DFT results

## Lu9Fe5C9 [P2_1/m]
DFT (r2SCAN) results
formation enthalpy: -0.34 eV atom⁻¹